Computed values

| Compound | Symmetry | Case | Theory | Result |
|---|---|---|---|---|
| monoclinic PtPdNi₃ | C2/m | Ag incorporated on the Pd sublattice, 1 in every 6 substituted | PET-OMat-S (machine-learned potential) | substitutional energy 0.47 eV |
| hexagonal Mg₂Sc₃Ni₃ | P6₃/mcm | neutral Mg vacancy, 32 atoms per supercell | DFT-LDA | density of states within about 0.4 eV of the Fermi energy 0.808 states/eV per atom |